DFT results

radium carbonate (R3m); DFT-r2SCAN; high-frequency dielectric constant 2.74; lowest optical phonon frequency at Γ 138 cm⁻¹; frequency of the highest optical mode at the Γ point (LO–TO splitting included) 1514 cm⁻¹; average frequency ω_avg of the polar lattice vibrations 153 cm⁻¹
UHgO4 (R-3m); DFT-r2SCAN; high-frequency dielectric constant 7.52
AlLiGeO4 (P6_422); DFT-r2SCAN; high-frequency dielectric constant 2.45
lithium triniobate (P-62m); DFT-HSE06; high-frequency dielectric constant 5.81; lowest optical phonon frequency at Γ -251 cm⁻¹; frequency of the highest optical mode at the Γ point (LO–TO splitting included) 961 cm⁻¹
InLaCaBr6 (P-6); DFT-r2SCAN; high-frequency dielectric constant 4.47; frequency of the lowest-lying optical mode 17 cm⁻¹; highest phonon frequency 205 cm⁻¹
Tl2BaI4 (I4/mmm); DFT-r2SCAN; high-frequency dielectric constant 5.35
Y2LiNaF8 (Cmcm); DFT-r2SCAN; high-frequency dielectric constant 2.22
TlAgC2N2 (P4/mmm); DFT-r2SCAN; high-frequency dielectric constant 3.55; lowest optical phonon frequency at Γ 26 cm⁻¹; frequency of the highest optical mode at the Γ point (LO–TO splitting included) 2186 cm⁻¹
NbO3CN (Cm); DFT-r2SCAN; high-frequency dielectric constant 3.81; frequency of the lowest-lying optical mode 100 cm⁻¹; frequency of the highest optical mode at the Γ point (LO–TO splitting included) 2388 cm⁻¹; total bandwidth of hyperbolic dispersion 712 cm⁻¹
VNbNa2O6 (R3); DFT-PBEsol; high-frequency dielectric constant 4.43; lowest optical phonon frequency at Γ 175 cm⁻¹; frequency of the highest optical mode at the Γ point (LO–TO splitting included) 823 cm⁻¹; birefringence in the static limit 2.34; lowest polar phonon frequency 175 cm⁻¹
ferruccite (NaBF4) (Cmcm); DFT-r2SCAN; high-frequency dielectric constant 1.77
AcSr2N2Cl (P-3m1); DFT-r2SCAN; high-frequency dielectric constant 5.33; lowest optical phonon frequency at Γ -9 cm⁻¹; frequency of the highest optical mode at the Γ point (LO–TO splitting included) 453 cm⁻¹